Computed values

With r2SCAN with HSE06 band edges, we obtain for interstitial Pt in 3C-SiC (space group F-43m) (remark: further charges may be stable) an unpaired electron number in the q = +2 state of 0.00, an unpaired electron number in the q = +1 state of 1 and an unpaired electron number in the q = 0 state of 0.00.
With r2SCAN with HSE06 band edges, we obtain for a substitutional chlorine impurity at the oxygen site (Cl(O)) in ordered Zr0.75Ti0.25O2 (space group #121) (lattice site 8i, frac. coords [0.22, 0.22, 0.41]) an unpaired electron number in the q = +1 state of 0.00 and an unpaired electron number in the q = 0 state of 1.
Calculations on Si on P's site in HgPbP14 (space group Pnma) (site 4c at 0.09 0.25 0.39) with r2SCAN with HSE06 band edges (remark: further charges may be stable) yield an unpaired electron number in the q = +1 state of 0.00, an unpaired electron number in the q = 0 state of 1 and an unpaired electron number in the q = -1 state of 0.00.
Calculations on V on W's site in WOF4 (space group I4) with r2SCAN+rVV10 with HSE06 band edges yield an unpaired electron number in the q = +1 state of 2, an unpaired electron number in the q = 0 state of 1 and an unpaired electron number in the q = -1 state of 0.00.
With r2SCAN with HSE06 band edges, we obtain for a substitutional oxygen impurity at the fluorine site (O(F)) in SrTaF7 (space group #11) (4f site at (0.19, 0.08, 0.64)) an unpaired electron number in the q = +2 state of 1, an unpaired electron number in the q = +1 state of 0.00, an unpaired electron number in the q = 0 state of 1 and an unpaired electron number in the q = -1 state of 0.00.
Calculations on a magnesium-on-aluminum antisite defect (Mg(Al)) in MgAl2SiN4 (space group #121) with r2SCAN with HSE06 band edges (remark: further charges may be stable) yield an unpaired electron number in the q = 0 state of 1 and an unpaired electron number in the q = -1 state of 0.00.
Calculations on a substitutional carbon impurity at the oxygen site (C(O)) in hexagonal delafossite copper scandium oxide with r2SCAN with HSE06 band edges (remark: further charges may be stable) yield an unpaired electron number in the q = 0 state of 2, an unpaired electron number in the q = -1 state of 1 and an unpaired electron number in the q = -2 state of 0.00.
With r2SCAN+rVV10 with HSE06 band edges, we obtain for Sn on Se's site in β-SnSe (space group Cmcm) (remark: By its imaginary polar vibration the perfect crystal would distort at 0 K, and these numbers are for the undistorted form) an unpaired electron number in the q = +2 state of 0.00, an unpaired electron number in the q = 0 state of 0.00, an unpaired electron number in the q = -1 state of 1 and an unpaired electron number in the q = -2 state of 0.00.
With r2SCAN with HSE06 band edges, we obtain for a substitutional zirconium impurity at the yttrium site (Zr(Y)) in moskvinite KNa2YSi6O15 (remark: further charges may be stable) an unpaired electron number in the q = +1 state of 0.00 and an unpaired electron number in the q = 0 state of 1.
Calculations on Zn on Li's site in Li2O (space group Pnma) (site 4c at 0.14 0.25 0.58) with r2SCAN with HSE06 band edges yield an unpaired electron number in the q = +1 state of 0.00, an unpaired electron number in the q = -1 state of 0.00, an unpaired electron number in the q = -2 state of 1 and an unpaired electron number in the q = -3 state of 2.
Calculations on a substitutional nickel impurity at the niobium site (Ni(Nb)) in Nb2O2(SO4)3 (space group #33) (4a position with (x, y, z) = (0.12, 0.62, 0.05)) with r2SCAN with HSE06 band edges yield an unpaired electron number in the q = +1 state of 2, an unpaired electron number in the q = 0 state of 3, an unpaired electron number in the q = -1 state of 4, an unpaired electron number in the q = -2 state of 3, an unpaired electron number in the q = -3 state of 0.00 and an unpaired electron number in the q = -4 state of 1.
With r2SCAN with HSE06 band edges, we obtain for a vacant vanadium site (Va(V)) in sulvanite Cu3VS4 (remark: further charges may be stable) an unpaired electron number in the q = +1 state of 0.00, an unpaired electron number in the q = 0 state of 1, an unpaired electron number in the q = -1 state of 2 and an unpaired electron number in the q = -2 state of 3.